Simulation summary

## oxygen vacancy with 2 incorporated hydrogen atoms near the interface of amorphous HfO₂ on amorphous In₂O₃, in the amorphous HfO₂, 2.0 Å away from interface 1
HISS results
remark: one site in one model; shallow levels aren't counted; the passivant doesn't stay bonded at the defect
stable charge across the gap of amorphous In2O3: 4 e